compound  case  theory  remark  change in adsorption energy from the clean surface (positive if weaker) [eV]
adsorbed MoI on Mo(110) with preadsorbed O at 8.0 atoms/nm²  slab cell with a surface area of 1.12 nm²  RPBE//rev-vdW-DF2  the same calculation in rev-vdW-DF2 missed its lab check on clean surfaces; the layer rearranges into a higher form than its reference, and a lower one may exist; an adsorbed state may be short-lived  0.99
CH$_2$CHCH$_2$ on Ir(111) with 3.7 preadsorbed CH$_3$C per nm²  slab cell with a surface area of 1.61 nm²  optB88-vdW//rev-vdW-DF2  the same calculation in rev-vdW-DF2 missed its lab check on clean surfaces; the clean surface's cell may differ in width  0.30
Ru(dmbd)(CO)3 adsorbed on Ru(0001) precovered with 7.5 O per nm²  1.59 nm² cell, dmbd: 2,3-dimethylbutadiene  rev-vdW-DF2  this method missed its lab check on clean surfaces; an adsorbed state may be short-lived; a ligand is bound by another atom than usual  1.32
atomic hydrogen adsorbed on the Rh(111) surface at a cyclopentadienyl precoverage of 1.3 nm⁻²  slab cell with a surface area of 1.57 nm²  r2SCAN+rVV10//rev-vdW-DF2  the same calculation in rev-vdW-DF2 missed its lab check on clean surfaces; the slab's lower magnetic state isn't used; the clean surface's cell may differ in width  0.00